Calculated properties

[PET-OMat-S (machine-learned potential)] Ce2Mn3FeGe4 (No. 21): elastic Debye temperature = 324.8 K
[r²SCAN] CoNi2Al2 (No. 139), (001) facet, d_slab = 14.4 Å: work function = 4.76 eV
[LDA] PtS (No. 84), B_Pt center (site 1 of 3), substitution level 1/16 (remark: doubtful): net spin moment of the cell = 0.309 μB, largest spin moment on one atom = 0.072 μB
[HSE] FePt2 (No. 194): calculated band gap = 0.00 eV
[GGA-PBEsol] Ti5In6 (No. 12), Ta_Ti center (site 2 of 3), substitution level 1/15: density of states within about 0.4 eV of the Fermi level = 0.849 states/eV per atom
[GGA-PBEsol] MgLa2HfO6 (No. 148), (11-20) facet, d_slab = 8.6 Å: ionization potential = 5.80 eV
[LDA] GaAlSb2 (C222), neutral Ga-on-Al antisite (site 1 of 2), 24-atom cell, from the pure elements (remark: doubtful: it includes the strain energy of another functional's geometry): formation energy = 0.05 eV
[r2SCAN+SOC] MgRh4Al3 (No. 123): density of states within about 0.4 eV of the Fermi level = 0.173 states/eV per atom
[r2SCAN+D4] K3NO3 (I4cm), Cl substituting for O (6-fold site), 1 in 12: substitution energy = -1.27 eV
[HISS] Nb4V2Mo3 (No. 164), (10-10) facet, d_slab = 11.6 Å: density of states within about 0.2 eV of the Fermi level = 0.751 states/eV per atom
[r2SCAN+rVV10] V2CdCl6 (C2/m), sheet, 2 layers (remark: not the ground state): largest spin moment on one atom = 2.623 μB
[HSE] Cd3SSeTe (P63mc): calculated smallest direct gap = 0.915 eV
[r²SCAN] Nb3Se4 (No. 176), As_Nb center, substitution level 1/12: density of states within about 0.4 eV of the Fermi level = 0.418 states/eV per atom
[r²SCAN] Ti2TaRh3 (No. 123): lattice constant a = 2.926 Å, lattice constant c = 10.54 Å
[r²SCAN] AgTlI2 (No. 140): calculated band gap = 1.92 eV
[r2SCAN+rVV10] SiTe2 (No. 14): volume = 33.7 Å³/atom
[v2-sregTM] RbKN6 (I422) (remark: doubtful): hole mass (harmonic mean over directions) = 1.804 m_e
[EV93] CsK2Au2 (No. 36), (100) facet, d_slab = 10.3 Å: density of states within about 0.2 eV of the Fermi level = 0.524 states/eV per atom
[rev-vdW-DF2] Pb3O4 (Pbam): calculated widest gap near the Fermi level = 0.884 eV, calculated gap between filled and empty levels = 0.884 eV [expt.: Pb3O4 (P42/mbc): band gap 2.1 eV (diffuse reflectance spectroscopy)]
[HSE] RbKSn2Bi2 (P3m1), Sb substituting for Bi (site 2 of 2), 1 in 8: calculated gap between filled and empty levels = 0.179 eV
[r²SCAN] CaMnCl6, V_Ca (q = 0) center in a sheet, 32-atom supercell (remark: doubtful: the cell isn't fully relaxed): electron affinity = 7.08 eV
[HISS] BaIrAs2, (001) slab, ~11 Å thick, indexed on the ordered crystal's axes, outermost Ir replaced by Ru: calculated band gap = 0.00 eV
[GGA-PBEsol] Ba4SbBiO (No. 107), Te_Sb center, substitution level 1/5 (remark: doubtful): net spin moment of the cell = 0.222 μB, largest spin moment on one atom = 0.007 μB
[r²SCAN] BaZnO2 (No. 63), Li_i (q = 0) center, 32-atom supercell: largest shift of a host atom = 0.442 Å
[PET-MAD-S 1.6 (machine-learned potential)] CsLiTlBi (No. 160): formation energy = -0.45 eV/atom
[HSE03] PdTl2F6 (No. 225), (110) facet, d_slab = 6.0 Å (remark: doubtful: it includes the strain energy of another functional's geometry): surface energy = 0.09 J/m2
[r2SCAN+D3(BJ)] ScBr3 (R-3), sheet, 1 layer: electron affinity = 4.13 eV
[r²SCAN] YZnGe (No. 194): lattice constant a = 4.188 Å, lattice constant c = 15.91 Å
[N12] LaRuSbO6 (No. 149), (11-20) facet, d_slab = 7.9 Å (remark: doubtful: it includes the strain energy of another functional's geometry): surface energy = 1.14 J/m2
[GGA-PBEsol] NbMoN2 (No. 162): transverse speed of sound in a polycrystal = 4.664 km/s, elastic Debye temperature = 712.8 K
[GGA-PBEsol] BaNi2Ga2 (No. 139), B_i (q = 0) center, 25-atom supercell: density of states within about 0.4 eV of the Fermi level = 0.628 states/eV per atom
[HSE] Ba6Pd2Zn, (11-20) slab, around 8 Å in thickness, indices relative to the ordered structure's axes: calculated band gap = 0.00 eV